Calculated properties

formula & method & remark & result \\
\hline
Pnnm FeSe2(010)/Fddd Ag2SeO4(011) & r2SCAN+rVV10 with HSE06 band edges & - & valence band offset of FeSe2 with respect to Ag2SeO4 0.79 eV; conduction band offset of FeSe2 with respect to Ag2SeO4 0.31 eV \\
P4mm BaTiO3(100)/P63/mmc WSe2(0001) & r2SCAN+rVV10 with HSE06 band edges & - & valence band offset of BaTiO3 with respect to WSe2 -1.90 eV; conduction band offset of BaTiO3 with respect to WSe2 -0.01 eV \\
P42/nmc HfO2(001)/C2/m In2Ge2O7(010) & r2SCAN+rVV10 with HSE06 band edges & - & valence band offset of HfO2 with respect to In2Ge2O7 -0.04 eV; conduction band offset of HfO2 with respect to In2Ge2O7 2.39 eV \\
P63/mmc MoTe2(0001) on R-3 CrGeTe3(0001) & r2SCAN+rVV10 with HSE06 band edges & - & valence band offset of MoTe2 with respect to CrGeTe3 0.03 eV; conduction band offset of MoTe2 with respect to CrGeTe3 0.67 eV \\
F-43m BN(100)/Pa-3 RuS2(100) & r2SCAN+rVV10 with HSE06 band edges & - & valence band offset of BN with respect to RuS2 -0.03 eV; conduction band offset of BN with respect to RuS2 4.02 eV \\
P-3m1 BaMg2Bi2(0001)/Pnnm RuP2(101) & r2SCAN+rVV10 with HSE06 band edges & this method missed its lab check & valence band offset of BaMg2Bi2 with respect to RuP2 0.53 eV \\
F-43m AgI(100)/I-42d ZnSnSb2(100), lattice match 3 & HSE & not checked against measurements & valence band offset of AgI with respect to ZnSnSb2 -0.66 eV; conduction band offset of AgI with respect to ZnSnSb2 1.25 eV \\
P3121 AlAsO4(01-12) on P2/c InNbO4(010) & r2SCAN+rVV10 with HSE06 band edges & this method missed its lab check & valence band offset of AlAsO4 with respect to InNbO4 -0.08 eV \\